Simulation summary

Q: What does PBEsol give for Zr3CN2 in C2/m (C2/m order with 50% unlike pairs)?
A: The volume is 12.1 Å³ per atom.